DFT results

When CHNH adsorbed on the Ru (10-11) facet is calculated with RPBE//rev-vdW-DF2 (remark: the same calculation in rev-vdW-DF2 missed its lab check), the ΔEf (vs. CH4(g), NH3(g), H2(g)) is 1.03 eV.
We ran RPBE//rev-vdW-DF2 on atomic O adsorbed on Co/Si-terminated CoSi(100) (remark: the same calculation in rev-vdW-DF2 missed its lab check) and found that its ΔE_form (ref. H2O(g) and H2(g)) is -0.04 eV.
We ran rev-vdW-DF2 on atomic O coadsorbed with 8.9 preadsorbed Cl atoms per nm² on Mo(110) (simulation cell of 1.12 nm² in the surface plane) (remark: this method missed its lab check on clean surfaces; the layer rearranges into a higher form than its reference, and a lower one may exist) and found that its ΔE_form (ref. H2O(g) and H2(g)) is -0.97 eV and its adsorption energy difference from the bare surface (positive if weaker) is 0.86 eV.
We ran r²SCAN on Cl on O's site in amorphous In-Ga-Zn oxide (In:Ga:Zn = 10:1:1) (at an O site originally bonded to Ga at 1.86 Å, In at 2.18 Å, In at 2.24 Å, In at 2.28 Å, Fermi level at the conduction band minimum, against ½Cl2 and ½O2) (remark: a learned potential made the glass; not checked against measurements; one site in one model; the ion has left its site, so it's more like an interstitial near a neutral vacancy; includes a lasting rearrangement of the glass) and found that its defect formation energy, q = -1 is 2.85 eV.